AlB2N2P (space group Imm2) / SevenNet-l3i5 (machine-learned potential) / mean atomic volume: 9.0 A^3/atom
Ta2Nb2MoP5 (space group P-6m2) / PBEsol / mean atomic volume: 15.2 A^3/atom
Ru5NiCu4 (space group P3m1) / r2SCAN (remark: doubtful) / mean atomic volume: 12.7 A^3/atom
Au2MnGeSe4 (space group I-42m) / r2SCAN / mean atomic volume: 25.2 A^3/atom